Calculated properties

* In2SbTe(110) surface (P4/mmm, #123), film thickness 9.1 Å: MS-B86bl (remark: doubtful) E_vac − EF 4.21 eV
* PdNiCuIn2(11-20) surface (P3m1, #156), film thickness 8.6 Å: PBEsol E_vac − EF 4.48 eV
* Pd8SbP2 (C2/m), (100) surface, 7.1 Å film: r²SCAN+SOC E_vac − EF 4.67 eV
* Hf5MnSb2 (I4/mcm), (101) surface, 12.2 Å film: PBEsol E_vac − EF 3.76 eV
* ordered SnAs0.8P0.2(001) surface (I4/mmm, #139), film thickness 14.2 Å: r²SCAN+SOC (remark: doubtful) E_vac − EF 4.24 eV
* LaCoBN(100) surface (P4/nmm, #129), film thickness 9.2 Å: HSEsol+SOC E_vac − EF 2.95 eV
* AuAg2In(100) surface (I4/mmm, #139), film thickness 4.1 Å: PBEsol (remark: doubtful) E_vac − EF 4.31 eV
* Ni8SnAs2(001) surface (P-1, #2), film thickness 18.0 Å: HSE12s E_vac − EF 4.95 eV
* YScSe2(11-20) surface (R3m, #160), film thickness 3.8 Å: PBEsol E_vac − EF 3.70 eV
* NbGa(101) surface (I4_1/amd, #141), film thickness 10.7 Å: LDA E_vac − EF 4.00 eV
* AgIn5(110) surface (P4/mmm, #123), film thickness 4.6 Å: LDA E_vac − EF 4.31 eV
* Hf2CN(110) surface (P4/nmm, #129), film thickness 4.6 Å: r²SCAN+SOC E_vac − EF 2.56 eV